HSE06 on r2SCAN geometries gives an H on metal at interstitial H (charge -1) in amorphous In-Ga-Zn oxide (In:Ga:Zn = 2:1:3) (remark: such values missed their lab check, which had only other elements; a learned potential made the glass; some sites aren't minima in HSE06; some sites include a lasting rearrangement of the glass; most sites probably have a lower form) a size of the quadrupole coupling C_Q of ²H, mean over the 3 sites where it's bonded to 1 In and 1 Ga of 0.068 MHz, a size of the quadrupole coupling C_Q of ²H, mean over the 5 sites where it's bonded to 1 In and 1 Zn of 0.070 MHz, a site-averaged ²H quadrupolar coupling magnitude abs(C_Q) over 7 sites bonded to 2 Zn of 0.063 MHz and a site-averaged ²H quadrupolar coupling magnitude abs(C_Q) over 3 sites bonded to 3 Zn of 0.063 MHz.

r²SCAN gives an H on metal at interstitial H (charge -1) in amorphous In-Ga-Zn oxide (In:Ga:Zn = 10:1:1) (remark: such values missed their lab check, which had only other elements; a learned potential made the glass; some sites aren't minima in HSE06; some sites include a lasting rearrangement of the glass; most sites probably have a lower form) a ²H C_Q magnitude (mean of 28 sites) of 0.050 MHz, a minimum magnitude of the ²H quadrupolar coupling constant C_Q over 28 sites of 0.020 MHz, a maximum magnitude of the ²H quadrupolar coupling constant C_Q over 28 sites of 0.095 MHz, a 1σ scatter of absolute ²H C_Q values over 28 sites of 0.017 MHz, a site-averaged ²H quadrupolar coupling magnitude abs(C_Q) over 5 sites bonded to 1 In of 0.051 MHz and a site-averaged ²H quadrupolar coupling magnitude abs(C_Q) over 16 sites bonded to 2 In of 0.051 MHz.

HSE06 on r2SCAN geometries gives an H on metal at an O vacancy holding one H (charge +1) in amorphous In-Ga-Zn oxide (In:Ga:Zn = 1:2:1) (remark: such values missed their lab check, which had only other elements; a learned potential made the glass; some sites include a lasting rearrangement of the glass) a ²H C_Q magnitude (mean of 24 sites) of 0.070 MHz, a minimum magnitude of the ²H quadrupolar coupling constant C_Q over 24 sites of 0.042 MHz, a maximum magnitude of the ²H quadrupolar coupling constant C_Q over 24 sites of 0.092 MHz, a 1σ scatter of absolute ²H C_Q values over 24 sites of 0.013 MHz, a site-averaged ²H quadrupolar coupling magnitude abs(C_Q) over 8 sites bonded to 1 Ga of 0.074 MHz and a size of the quadrupole coupling C_Q of ²H, mean over the 3 sites where it's bonded to 1 Ga and 1 Zn of 0.077 MHz.

LAK on r2SCAN geometries predicts that a hydroxyl's H at an O vacancy holding two H (charge +2) in amorphous InZnO_x (In/Zn = 5/1) (remark: such values missed their lab check, which had only other elements; a learned potential made the glass; some sites include a lasting rearrangement of the glass) has a ²H C_Q magnitude (mean of 7 sites) of 0.240 MHz, a minimum magnitude of the ²H quadrupolar coupling constant C_Q over 7 sites of 0.149 MHz, a maximum magnitude of the ²H quadrupolar coupling constant C_Q over 7 sites of 0.298 MHz and a 1σ scatter of absolute ²H C_Q values over 7 sites of 0.056 MHz.

r²SCAN gives a hydroxyl's H at interstitial H (charge +1) in amorphous In-Ga-Zn oxide (In:Ga:Zn = 1:1:2) (remark: such values missed their lab check, which had only other elements; a learned potential made the glass; some sites include a lasting rearrangement of the glass) a ²H C_Q magnitude (mean of 34 sites) of 0.237 MHz, a minimum magnitude of the ²H quadrupolar coupling constant C_Q over 34 sites of 0.148 MHz, a maximum magnitude of the ²H quadrupolar coupling constant C_Q over 34 sites of 0.307 MHz, a 1σ scatter of absolute ²H C_Q values over 34 sites of 0.048 MHz and an absolute ²H quadrupole coupling constant C_Q, averaged over the 7 sites where the attached O is coordinated by 2 In and 1 Zn of 0.248 MHz.